crystal & symmetry & theory & stabilisation energy of the lowest-energy order found (collinear or non-collinear) with respect to the candidate's own magnetic order [meV per magnetic atom] & noncollinear stabilization energy with the crystal structure held fixed [meV per magnetic atom] & E(lowest collinear) − E(noncollinear) [meV per magnetic atom] & energy gain of noncoplanar order over the lowest coplanar or collinear state [meV per magnetic atom] & ΔE = E(FM) − E(lowest order, noncollinear included) [meV per magnetic atom] & net magnetization after relaxing the spin orientations [T] \\
\hline
Ba3Ir3MnO14 & Cm, no. 8 & r2SCAN & 15.9 & 0.0 & 0.0 & 0.0 & 32 & 0.03 \\